At the scalar-relativistic MP2 level, an isolated neutral V–Ga atom pair (lowest unrestricted SCF solution located) (remark: unlike r2SCAN's) shows a net number of unpaired electrons at 0.35 Å of 0.00, a net number of unpaired electrons at 1 Å of 0.00, a net number of unpaired electrons at 1.1 Å of 0.00, a net number of unpaired electrons at 1.2 Å of 0.00, a net number of unpaired electrons at 1.3 Å of 0.00 and a net number of unpaired electrons at 1.4 Å of 0.00.

According to scalar-relativistic r2SCAN, an isolated neutral Kr–Ag atom pair (lowest unrestricted SCF solution located) has a net number of unpaired electrons at 1.4 Å of 1, a net number of unpaired electrons at 1.5 Å of 1, a net number of unpaired electrons at 1.6 Å of 1, a net number of unpaired electrons at 1.8 Å of 1, a net number of unpaired electrons at 2 Å of 1 and a net number of unpaired electrons at 2.2 Å of 1.

At the scalar-relativistic MP2 level, an isolated neutral Mn–Fe atom pair (lowest unrestricted SCF solution located) (remark: unlike r2SCAN's) shows a net number of unpaired electrons at 1.2 Å of 1.

At the scalar-relativistic r2SCAN level, an isolated neutral Be–Ga atom pair (lowest unrestricted SCF solution located) (remark: spin-contaminated, so the true ground state's may differ) shows a net number of unpaired electrons at 2 Å of 1 and a net number of unpaired electrons at 2.2 Å of 1.

At the scalar-relativistic r2SCAN level, an isolated pair of neutral Ar and Sc atoms (lowest electronic state found, spin-unrestricted) shows a net number of unpaired electrons at 0.2 Å of 3, a net number of unpaired electrons at 0.25 Å of 1, a net number of unpaired electrons at 0.3 Å of 1, a net number of unpaired electrons at 0.35 Å of 1, a net number of unpaired electrons at 0.4 Å of 1 and a net number of unpaired electrons at 0.5 Å of 3.

At the scalar-relativistic r2SCAN level, an isolated neutral V–Cd atom pair (lowest unrestricted SCF solution located) (remark: spin-contaminated, so the true ground state's may differ) shows a net number of unpaired electrons at 0.25 Å of 1.

At the scalar-relativistic r2SCAN level, an isolated neutral Ne–P atom pair (lowest unrestricted SCF solution located) shows a net number of unpaired electrons at 0.35 Å of 1, a net number of unpaired electrons at 0.4 Å of 1, a net number of unpaired electrons at 0.45 Å of 1, a net number of unpaired electrons at 0.5 Å of 1, a net number of unpaired electrons at 0.6 Å of 1 and a net number of unpaired electrons at 0.7 Å of 1.

At the scalar-relativistic r2SCAN level, an isolated neutral Al–Si atom pair (lowest unrestricted SCF solution located) (remark: spin-contaminated, so the true ground state's may differ) shows a net number of unpaired electrons at 0.35 Å of 1 and a net number of unpaired electrons at 0.4 Å of 1.